With PET-OMat-S (machine-learned potential), we obtain for hexagonal NiSe2 in P6_3/mmc (remark: doubtful: it includes the strain energy of another functional's geometry) a total energy with respect to the pyrite-type structure of 121.9 meV/atom. Calculations on hexagonal SnTe2 in P6_3/mmc with TPSS (remark: doubtful: it includes the strain energy of another functional's geometry) yield a total energy with respect to the pyrite-type structure of 65.48 meV/atom.